- 4H-SiC (space group P63mc), Cl on C's site next to Ti on Si's site, 4H polytype, charge 0, spin 1/2, on the quasi-cubic site of C and the quasi-cubic site of Si, about Cs symmetry, nucleus: Ti with 4 C at 1.96 to 2.39 Å, 1 Cl at 2.41 Å and 1 Si at 2.64 Å, part of the defect and with the most spin: DD-PBE0 on HSE06 geometries (remark: transition-metal guests' couplings missed their lab check; the ground state is unsure; the orbital term is left out, and may be large) dipolar hyperfine constant T for ⁴⁷Ti (A∥ = a_iso + 2T) 11.4 MHz
- zinc-blende gallium arsenide, Ti in an interstitial position (Ti(i)), charge +1, spin 3/2, about Td symmetry, nucleus: Ti with 4 Ga at 2.63 Å and 6 As at 2.85 Å, part of the defect and with the most spin: DD-PBE0 on HSE06 geometries (remark: transition-metal guests' couplings missed their lab check; the orbital term is left out, and may be large) dipolar hyperfine constant T for ⁴⁷Ti (A∥ = a_iso + 2T) 0.00 MHz